Computed values

AlB₂N₃ in Fmm2 by LAK → hole mass (harmonic mean over directions) 1.127 m_e